First-principles data

We ran r2SCAN on hexagonal RbSrCO$_{3}$F (P$\bar{6}$m2) (biaxially strained by -1% in the (10$\bar{1}$0) plane) and found that its lowest Γ-point phonon frequency excluding acoustic modes (imaginary reported as negative) is 90.44 cm-1, its relative permittivity ε$_{r}$ (electronic contribution, averaged over directions) is 2.325 and its orientationally averaged refractive index in the long-wavelength limit is 1.525.
We ran PBEsol on tetragonal AgCuHgGeS$_{4}$ (I$\bar{4}$) and found that its lowest Γ-point phonon frequency excluding acoustic modes (imaginary reported as negative) is 32.72 cm-1 and its basal-plane (⊥ c) lattice thermal conductivity at room temperature is 1.315 W/(m K).
We ran r2SCAN on tetragonal HgCdC$_{4}$N$_{4}$S$_{4}$ (I$\bar{4}$) (uniaxial strain ∥ [100]: -3%) and found that its lowest Γ-point phonon frequency excluding acoustic modes (imaginary reported as negative) is 29.23 cm-1, its relative permittivity ε$_{r}$ (electronic contribution, averaged over directions) is 3.424 and its orientationally averaged refractive index in the long-wavelength limit is 1.851. Experiment gives unstrained HgCdC4N4S4 (I-4) a refractive index of 1.97 (at 633 nm, in the basal plane, 300 K).
When rhombohedral Mg$_{2}$Cu$_{3}$Bi (R$\bar{3}$m) is calculated with MACE-MPA-0 (machine-learned potential), the lowest Γ-point phonon frequency excluding acoustic modes (imaginary reported as negative) is 58.61 cm-1.